rock-salt magnesium oxide, sodium dopant on a magnesium site next to a sodium dopant on a magnesium site, in its lowest form at each charge
functional: HSEsol
remark: not checked against measurements
relaxation volume ΔV<sub>rel</sub> of the 0 charge state: 11.0 Å3